First-principles data

At the r²SCAN+rVV10 level, Bi3GaTe6 (space group R-3m) shows a density of 7.31 g/cm³, an energy above competing phases of 73 meV/atom, a cohesive energy of 2.79 eV/atom and a states at Fermi level of 0.03 per eV per atom.
According to HSE, α-Sr2VO4 has a magnetic moment of 0.00 μB/atom.
At the r²SCAN+rVV10 level, NbO(SeO3)F (space group P21/c) shows a density of 4.14 g/cm³, an energy above competing phases of 95 meV/atom and a cohesive energy of 5.11 eV/atom.
At the r²SCAN+rVV10 level, Ti2SiO6 (space group Pnma) shows a density of 3.77 g/cm³, an energy above competing phases of 66 meV/atom and a cohesive energy of 6.73 eV/atom.
At the r²SCAN+rVV10 level, the (021) surface of Na(H2S)(SeH) (space group C2/m) (remark: perhaps lowered by a distortion) shows a surface energy of 0.11 J/m2.
According to r²SCAN, Y2Fe3CoSi4 (space group P4/nmm) has a shear modulus of 81 GPa and a Young's modulus of 201 GPa.
According to r²SCAN+U, Ni6O7 (space group P-1) has a shear modulus of 85 GPa and a Young's modulus of 220 GPa.
According to QSGW, Cd3SeS2 (space group Cmc2_1) has a least direct gap by QSGW of 2.77 eV.